Computed values

* B3AsPSb [No. 8]: HSE06 hybrid DFT (remark: doubtful: it includes the strain energy of another functional's geometry) formation energy referenced to the Imm2 phases of B3As2Sb and B3P2Sb 3.623 meV atom⁻¹